Compound	Symmetry	Case	Theory	Remark	Result
β-Si3N4	P63/m	Sb on N's site, on the N site with 3 Si neighbours at a mean 1.74 Å, net spin 1 μB at charge +1 and 0 μB at charge 0	hybrid DFT (HSE06)	it has rearranged away from the named sites; one charge is never the lowest (negative U); such values missed their lab check	Franck–Condon shift d_FC in charge state +1, from the geometry of charge state 0 1.14 eV; Huang–Rhys factor on the q = +1 potential energy surface, starting from the q = 0 structure 22; effective phonon frequency ħΩ for charge state +1 in the +1/0 configuration coordinate diagram 46 meV; Franck–Condon shift d_FC in charge state 0, from the geometry of charge state +1 1.26 eV; Huang–Rhys factor on the q = 0 potential energy surface, starting from the q = +1 structure 25; effective phonon frequency ħΩ for charge state 0 in the +1/0 configuration coordinate diagram 45 meV
amorphous In-Ga-Zn oxide (In:Ga:Zn = 3:1:2)	-	Zn atom (bonded to 4 O at 1.94 to 2.04 Å), defect-free, quenched sample 4	DFT (r2SCAN)	such values missed their lab check; a learned potential made the glass	⁶⁷Zn NQCC (C_Q) 14.9 MHz; electric field gradient asymmetry parameter 0.79
Ni3Si2	Cmcm	-	RPBE//rev-vdW-DF2	-	formation enthalpy at 298 K including harmonic vibrational contributions -0.492 eV per atom
gas-phase dissociation B(NMe2)⁺ → B⁺ + NMe2	-	-	ωB97M-V//ωB97X-D3(BJ)	not checked against measurements	dissociation energy D_0 5.07 eV
Si40O40N18C10H14 model of amorphous SiOCN with 11 at.% hydrogen	-	reaction Si-C + HF → Si-F + H-C of one molecule with one Si-C bond, at a representative 1.86 Å Si–C bond, attacked Si coordinated by 2 O, 1 N and 1 C, leaving C by 2 H and 2 Si at 109°, 110° and 112° to the bond	PBE0-D3(BJ) on r²SCAN+rVV10 geometries	barely checked against measurements; the glass is a bond-switching model; probably about 0.2 eV too low, to judge by coupled cluster on molecules	reaction barrier measured from the free molecule and the empty glass 1.51 eV; E_a (from the molecule's lowest state next to the bond) 1.61 eV
Sb on Sn's site beside a vacancy of S in free-standing monolayer 1T-SnS2	-	-	dielectric-dependent range-separated hybrid r²SCAN	such values missed their lab check	(+1/0) defect level above the top of the valence band 2.37 eV; (+1/0) defect level below the bottom of the conduction band 1.21 eV; ε(+1/0) vs. vacuum -5.65 eV; (0/-1) defect level above the top of the valence band 2.70 eV; (0/-1) defect level below the bottom of the conduction band 0.89 eV; ε(0/-1) vs. vacuum -5.33 eV
CH3C(N)NCO* fragmentation step giving CH3CN* + NCO* on an Cu(111) slab	-	-	rev-vdW-DF2	not checked against measurements	reaction energy with each species adsorbed separately -0.10 eV
reaction SiCH3* + H* → CH4* + Si* on Si-terminated TaSi2(10-12)	-	-	rev-vdW-DF2	-	breaking C-Si bond distance at the TS 2.18 angstrom; C-H bond length in the transition state (forming bond) 1.37 angstrom; rigid-slab imaginary frequency at the first-order saddle point, given as a positive number 1230 cm⁻¹; net adsorbate charge at the transition state from Bader analysis -0.07 e; ZPE(TS) − ZPE(reactant state) -0.06 eV